DFT (r2SCAN) predicts that Ti4Pt2SiGe3 (Amm2) has a mean separation ⟨d⟩ between germanium and its 9 closest neighbors of 2.619 Å.
DFT-LDA gives HfZrN2O (I4mm) (remark: doubtful: it includes the strain energy of another functional's geometry) a formation energy referenced to the I4/mmm phases of Hf2N2O and Zr2N2O of 0.963 meV/atom.
DFT (PBEsol) predicts that La_Mg^{×} in Pt2LaMg2 (P4/mmm, tetragonal) (30-atom cell) has a DOS near EF (about ±0.4 eV) of 0.592 states/eV per atom.
HISS+SOC predicts that the (100) surface of PtPb2 (I4/mcm) (10.5 Å film) has a work function φ of 3.93 eV.
DFT (r2SCAN) gives CoRuMgGe (F-43m, cubic) an a-axis lattice constant of 5.914 Å, a mass per unit volume of 8.252 g cm⁻³, an average distance from each atom to its closest neighbor of 2.561 Å and a minimum nearest-neighbour distance of 2.561 Å.
DFT (PBEsol) gives a (100) slab of Pb2SeTe (Pmn21, orthorhombic) (6.8 Å film) an IP of 4.53 eV.
DFT (PBEsol) gives Cd3SbBr3 (Pm-3m, cubic) a DOS near EF (about ±0.4 eV) of 0.211 states/eV per atom, a shear modulus (VRH average) of 18.36 GPa, a Hill-averaged Young's modulus of 48.74 GPa, an elastic modulus C11 of 90.56 GPa, an elastic modulus C12 of 25.29 GPa and an elastic modulus C44 of 12.24 GPa.
HISS gives the (11-20) surface of Pt2AuCu (R-3m) (12.4 Å film) a work function φ of 5.03 eV.
hybrid DFT (HSE06) predicts that a (311) slab of Pd (8.2 Å film) has a DOS near EF (about ±0.2 eV) of 1.083 states/eV per atom.
r2SCAN+SOC gives a (110) slab of ZrHf2N (Pnna, orthorhombic) (9.4 Å film) a DOS near EF (about ±0.2 eV) of 0.763 states/eV per atom.
DFT (r2SCAN) predicts that Ga_Cu^{×} in Ga2CuPtCa (I-4m2, tetragonal) (25-atom cell) has a DOS near EF (about ±0.4 eV) of 0.427 states/eV per atom.
r2SCAN+rVV10 gives Br_Te in BiInTe (Pnma, orthorhombic) (1 in 8) a calculated max. energy gap near EF of 0.448 eV and a calculated E_LUMO − E_HOMO of 0.000 eV.
WC gives N_i^{×} in Zn3PdPt2Zr3 (P31m, trigonal) (27-atom cell) a DOS near EF (about ±0.4 eV) of 0.595 states/eV per atom.
r2SCAN+D3(BJ) predicts that Nb3Ti4 (I4/mmm, tetragonal) has an average volume per atom of 17.1 Å³/atom.
SG4 predicts that a (10-10) slab of GaAg2AuLa4 (R-3m, rhombohedral) (4.6 Å film) (remark: doubtful: it includes the strain energy of another functional's geometry) has a surface energy γ of 1.00 J/m².
DFT (r2SCAN) predicts that Pb6MgS7 (C2/m, monoclinic) has a conduction-band effective mass of 0.23 m_e.